{"compound": "cyclo[C(C(CH)(CH₃))CCHC(CH₃)(O)CHCH](ads) + O(ads) → cyclo[C(C(C)(CH₃))CCHC(CH₃)(O)CHCH](ads) + OH(ads) on Ru(101̄1)", "method": "harmonic transition-state theory on RPBE//rev-vdW-DF2", "log10 of the forward reaction rate per site in s⁻¹ at unit coverages and 200 °C": -4.7, "log10 of the forward reaction rate per site in s⁻¹ at unit coverages and 300 °C": -1.5, "log10 of the forward reaction rate per site in s⁻¹ at unit coverages and 400 °C": 0.7, "common logarithm of the rate constant of the back reaction in s⁻¹ per site, at 300 °C and unit coverages": 2.9}